Simulation summary

The Zn-vacancy pair (ZnGa–VAs) in gallium arsenide (charge -1, spin 1/2, about Cs symmetry, nucleus: As with 4 Ga at 2.45 to 2.49 Å, 2.49 Å from the atom with the most spin) was studied in HSE06 (remark: this charge is never the stable one; the isotropic part lacks core polarization; in a test radical the isotropic part was over 25% off the all-electron value), where its isotropic part of the ⁷⁵As hyperfine interaction equals 123 MHz and its axial component T of the As-75 hyperfine tensor (A∥ = a_iso + 2T) equals 15.6 MHz.
gold (100) surface, bare before adsorption, with 3.0 × 10¹⁴ F atoms/cm² adsorbed (surface unit cell of 1.34 nm²) was studied in r2SCAN+rVV10 (remark: from a provisional projection), where its mean ICOHP of the intact Au–Au back bonds before modification, for surface Au bonded to 1 F of the added atoms equals -0.71 eV and its mean ICOHP of remaining gold–gold back bonds after the modification at surface Au attached to 1 added F equals -0.64 eV.
A Ga atom (bonded to 4 O; 2.86 Å from the defect) at interstitial H (charge +1; as a hydroxyl; nearest metals Ga at 2.3 Å, In at 2.4 Å, Ga at 2.5 Å, In at 2.7 Å and Ga at 2.8 Å) in amorphous oxide of In and Ga in the atomic ratio 1:5 was studied in LAK on r2SCAN geometries (remark: such values missed their lab check; a learned potential made the glass), where its ⁷¹Ga quadrupole coupling C_Q (eQV_zz/h) equals -16.7 MHz.
Within rev-vdW-DF2, the Al(C₂H₅)₃* → Al(C₂H₅)₂* + C₂H₅* step on a mixed Al/Co-terminated CoAl(110) slab carrying 4.4 co-adsorbed C₂H₅ per nm² beforehand (0.91 nm² surface supercell) (remark: the layer rearranges into a higher form than its reference, and a lower one may exist; getting through the layer probably has a higher barrier) is found to have an Al-C separation at the saddle point for the dissociating bond of 2.16 Å, an imaginary frequency of the transition state (magnitude, rigid slab) of 89 1/cm, a net atomic Bader charges summed over the adsorbate in the transition state of 0.04 e and a ZPE correction to the forward barrier of 0.01 eV.
A Ga atom (bonded to 4 O; 3.00 Å from the defect) at interstitial H (charge -1; as a hydroxyl; nearest metals Ga at 2.4 Å, Zn at 2.4 Å, In at 2.7 Å, Ga at 3.0 Å and Ga at 3.0 Å) in amorphous oxide with a metal composition of In:Ga:Zn = 1:3:2 was studied in HSE06 on r2SCAN geometries (remark: such values missed their lab check; a learned potential made the glass; metals trap two of the electrons, and in HSE06 such forms are almost never as stable as charge +1), where its ⁷¹Ga quadrupole coupling C_Q (eQV_zz/h) equals -17.9 MHz.
Within HSE06 ΔSCF on r2SCAN+rVV10 geometries, a C atom (bonded to 3 H and O) of intact adsorbed SiMe3(OMe) on hydroxylated m-ZrO₂(1̄11) at a bridging OH coverage of 4.5 nm⁻² (adsorbate coverage of 0.75 per nm²) (remark: its lab check passed, but had no case like this; a bond of the surface opens) is found to have a binding energy Eb of the carbon 1s level with respect to the vacuum level of the surface without adsorbates (calibrated to one measured line) of 291.20 eV.
The C-vacancy pair (CAs–VAs) in aluminum arsenide (charge 0, atom: C with 4 Al at 1.95 to 2.04 Å, part of the defect) was studied in r2SCAN, where its QTAIM atomic charge of C in the ground state equals -2.80 e.
Within rev-vdW-DF2//r2SCAN+rVV10, the reaction SiHCl3(g) → SiCl3* + H* (dissociative adsorption; SiCl3 goes to the Sn atom and H to the Ge atom) at the two atoms of one dimer (bare Ge and bare Sn) on Ge(001)-(2×1):H surface, apart from the reacting sites (surface cell area 2.56 nm²) (remark: not checked against measurements) is found to have an adsorption energy of the reactant before it reacts (negative values mean binding) of -0.40 eV and a reaction energy relative to the separated reactants of -1.16 eV.
Within HSE06, near-interfacial oxygen vacancy in the Al₂SiO₅/GaN(0001) system (1.1 Angstrom into the amorphous Al₂SiO₅ layer from interface 2, the N-face (0001̄) GaN/Al₂SiO₅ interface, site bonded to 2 Al, 1 Si) (remark: one site in one model) is found to have a total spin moment in charge state +1 of 1 μB, a d_min(Al–Al) across the vacancy, q = +1 of 2.87 Å and a Hirshfeld spin on the main spin-bearing atom, Al, q = +1 of 0.19 μB.
Within r2SCAN, a Ga atom (neighbours O at 1.84, 1.85 and 1.87 Å; H at 1.65 Å; nearest metal Ga at 2.98 Å; 1.65 Å from the defect) at an O vacancy holding two H (charge 0; as two H on metals; the missing O was bonded to 3 Ga; nearest metals Ga at 1.6 Å, Ga at 2.1 Å, Ga at 2.4 Å, In at 3.3 Å and Ga at 3.4 Å) in amorphous oxide of In and Ga in the atomic ratio 1:1 (remark: such values missed their lab check; a learned potential made the glass; includes a lasting rearrangement of the glass) is found to have a ⁷¹Ga quadrupole coupling C_Q (eQV_zz/h) of -15.1 MHz and an EFG tensor asymmetry of 0.38.
The F-Sn pair (FO–SnHf) in baddeleyite-type hafnium oxide (charge 0, spin 1/2, on the O site with 3 Hf at a mean 2.08 Å, about C1 symmetry, nucleus: Hf with 7 O at 2.01 to 2.29 Å, 3.84 Å from the atom with the most spin) was studied in HSE06 (remark: this charge is never the stable one), where its local spin population from Voronoi analysis equals 0.005 electrons and its Nd↑ − Nd↓ in the atom's PAW sphere equals 0.005 electrons.
Within RPBE-D3//r2SCAN+rVV10, dicobalt hexacarbonyl tert-butylacetylene adsorbed on Ge(100)-(2×1), with one Cl on each dimer atom (coverage 0.78 per nm², intact) (remark: not checked against measurements) is found to have an adsorption energy (negative if bound) of -0.57 eV.
Within r2SCAN+rVV10, an O atom (bonded to C; one of 5 alike) of intact adsorbed W(CO)6 on amorphous Al₂O₃ with a surface fluorine density of 7.2 nm⁻² (adsorbate coverage of 0.90 per nm²) (remark: one small patch, and a learned potential made the glass; the surface is metastable, as it has a lower form) is found to have a r(O-C) of 1.14 Å and a height above the topmost non-hydrogen atom of the adsorbate-free surface of 4.1 Å.
An Au substitutional on Zn (AuZn) in zinc selenide (μ_tot(q = 0) = 1 μB, μ_tot(q = -1) = 0 μB) was studied in r2SCAN (remark: such energies were too low in their lab check), where its vertical PL energy, conduction band electron captured by the defect at q = 0 equals 1.19 eV, its vertical photoionisation energy for electron release from charge state -1 equals 1.52 eV, its vertical optical emission energy, defect to valence band, charge -1 before capture equals 0.36 eV and its vertical photoionization energy for hole emission from charge state 0 equals 0.69 eV.
A vacant Y site (VY) in cubic yttrium oxide in No. 206 (Y site with 6 O ligands, mean bond length 2.28 Å, net spin moment 0 μB when the charge is -1 and 1 μB when it is -2, metastable geometry at charge -1) was studied in r2SCAN (remark: one charge is never the lowest (negative U); a lower electronic state was found; such values missed their lab check), where its E_rel (q = -1, from the q = -2 geometry) equals 0.55 eV, its Huang–Rhys factor for lattice relaxation after the charge-state change -2 → -1, evaluated in charge state -1 equals 14, its effective phonon energy at charge -1, -1/-2 configuration coordinate equals 24 meV, its E_rel (q = -2, from the q = -1 geometry) equals 0.35 eV, its Huang–Rhys factor for lattice relaxation after the charge-state change -1 → -2, evaluated in charge state -2 equals 6.0 and its effective phonon energy at charge -2, -1/-2 configuration coordinate equals 26 meV.
Within optB88-vdW on rev-vdW-DF2 geometries, an ordered monolayer of the carboxylic acid C19H38O2 (R-COOH → RCOO* + H*, R = octadecyl, H* on a surface anion) on bare hexagonal La₂O₃(0001) (2.99 × 10¹⁴ molecules/cm², 2 per cell) (remark: this kind of calculation missed its lab check; such changes were mostly too negative; includes a rearrangement of the surface) is found to have a work function change upon coating (vacuum level shift, no band bending) of -0.87 eV.